First-principles data

interfacial diffusion of In at the Cu(111)/β-Si3N4(0001) coincidence interface (9:1 heterointerface supercell, azimuthal angle 0°, misfit strain of -0.3% and -0.3% accommodated in Si3N4) was studied in RPBE (remark: the same calculation in r2SCAN missed its lab check; an idealized interface), where its energy barrier for migration along [-101] of the pair formed by In on a Cu site and a Cu vacancy equals 1.22 eV, its energy barrier for migration along [1-21] of the pair formed by In on a Cu site and a Cu vacancy equals 1.22 eV, its In interstitial(cy) migration barrier along [-101] equals 1.59 eV and its In interstitial(cy) migration barrier along [1-21] equals 1.59 eV.